First-principles data

Crystal  Space group  System  Theory  Calculated min. direct gap [eV]
InAlPAs  R3m  +2% biaxial strain in the (0001) plane  DFT-PBEsol  0.706
B3 BeS  -  -  rSCAN  6.208
NaScTi2O6  I-42m  -  DFT-PBEsol  2.082
InBN2  R3m  at 4 GPa  DFT-PBE  0.806